- triclinic LiLa2CrO6 (P-1): r2SCAN+U DOS effective mass md* of the conduction band 7.4 m_e, effective density of states at the conduction band edge at room temperature 5.1e+20 per cm³, energy of the next same-spin conduction band above the lowest conduction band 0.20 eV, E_CBM(opposite spin) − E_CBM 0.87 eV, hole effective mass mp* 19 m_e, hole DOS mass mdh 11 m_e
- triclinic C14H12N2O4SZn (P-1): r2SCAN+rVV10 absolute value of eQV_zz/h at the sulfur nucleus 6.30 MHz, highest-frequency S NQR line 3.55 MHz